DFT results

Task: estimate the PBEsol result for TaRhAuMn (space group I-4m2, No. 119).
Answer: compression modulus 221 GPa

Q: What does PBEsol+SOC give for Sc₂HfIr₂ (space group P-3m1, No. 164)?
A: The N(E) within ~0.2 eV of EF is 0.631 states/eV per atom.